Computed values

Calculations on orthorhombic Ra$_2$CdP$_3$O$_{11}$ (Imm2) with r²SCAN yield a net spin magnetisation including spin-orbit coupling of 1.00 μB per formula unit.
Calculations on CuMg2V2O8 (P21/c) with r²SCAN yield a V/N of 11.0 Å^3/atom.
Calculations on La3ScAu2 (Ibam) with r²SCAN yield a per-atom electron population of the occupied Au(5d) states of 9.4 and an E$_F$-referenced center of mass of the occupied Au 5d partial DOS of -5.13 eV.
Calculations on rhombohedral barium calcium yttrium telluride Ba$_3$CaY$_3$Te$_8$ (R-3m) with r²SCAN+rVV10 yield a Ca quadrupolar coupling constant C$_Q$ (absolute value) of 0.188 MHz, a highest pure quadrupole resonance frequency of calcium of 0.040 MHz, an electric field gradient V$_{zz}$ at Y of 2.49 ×10²¹ V/m² and an asymmetry parameter of the electric field gradient at Y of 0.28.